First-principles data

Formula  Space group  System  Theory  Result
cubic ZrCo7  Fm-3m  -  r2SCAN+SOC  calculated bandgap energy 0.00 eV
orthorhombic TaVAl6  Cmmm  (010) biaxial strain, ε = +2%  SCAN+rVV10  DOS within ~0.4 eV of EF 0.212 states/eV per atom
AuOF  C2/m  -  DFT (r2SCAN)  DOS within ~0.2 eV of EF 0.729 states/eV per atom
orthorhombic ordered ZnS0.5Se0.25Te0.25  Fmm2  -  hybrid DFT (HSE06)  average volume per atom 22.8 A^3/atom